Calculated properties

Q: What does PET-OMat-S+D3(BJ) (machine-learned potential) give for Hg4S2SeTe in P3m1?
A: The atomic volume is 29.0 Å³ per atom.

Q: What does BEEF-vdW give for W2GeSi3 in P4/mmm?
A: The atomic volume is 14.1 Å³ per atom.

Task: estimate the GFN1-xTB (tight binding) result for ordered Si0.5Ge0.25Sn0.25 in P3m1, No. 156 ((10-10)-plane biaxial strain: -2%).
Answer: atomic volume 24.0 Å³ per atom

Q: What does DFT (PBEsol) give for AlGa3P3N in Pmm2, No. 25?
A: The atomic volume is 17.4 Å³ per atom.

Q: What does r2SCAN+SOC give for La3GeTe2 in P-3m1, No. 164?
A: The atomic volume is 33.4 Å³ per atom.

Q: What does EAM (force field) give for Pt3NiTa6 in Amm2, No. 38?
A: The atomic volume is 16.7 Å³ per atom.

Task: estimate the PET-OMAD-S (machine-learned potential) result for ordered Sn0.375Si0.125Ge0.5 in R3m, No. 160.
Answer: atomic volume 26.6 Å³ per atom

Task: estimate the PET-OMat-S (machine-learned potential) result for Fe5MnP in P4/mmm, No. 123.
Answer: atomic volume 11.4 Å³ per atom

Q: What does HSE06 hybrid DFT give for Mg2Pb2S3Se in Pmm2, No. 25?
A: The atomic volume is 29.6 Å³ per atom.

Task: estimate the r2SCAN+D3(BJ) result for TiZr2SSe5 in Cm, No. 8 (P = 0.5 GPa).
Answer: atomic volume 23.5 Å³ per atom

Task: estimate the PET-OMAD-S (machine-learned potential) result for ordered In0.75Ga0.25Sb in I-42m, No. 121.
Answer: atomic volume 33.0 Å³ per atom

Q: What does r2SCAN meta-GGA give for RbHS in P2_1/m, No. 11 ((010)-plane biaxial strain: -0.75%)?
A: The atomic volume is 26.4 Å³ per atom.